Simulation summary

Q: What does DFT (r2SCAN) give for a random mixed crystal of MnGa0.5Ir0.5 (No. 123)?
A: The average volume per atom is 14.3 Å3/atom.

Task: estimate the DFT (r2SCAN) result for a (010)-oriented surface of BaRu2Ge2 (No. 70) (Ge-terminated, with BaRu2 beneath).
Answer: Ge surface-atom displacement along the outward normal, referenced to the slab center -0.19 angstrom

Q: What does DFT (r2SCAN) give for a (010)-oriented surface of CaMgB14 (No. 74) (terminated by half a plane of CaMg, with B beneath)?
A: The computed surface band gap is 0.34 eV.

Task: estimate the hybrid DFT (HSE06) result for a (111)-oriented surface of SiO2 (No. 217) (terminated by half a plane of O, with Si2O beneath, from the bulk band edges).
Answer: CBM depth below vacuum 2.98 eV
In the lab, SiO2 (amorphous) shows an electron affinity of 0.9 eV (300 K, approximate).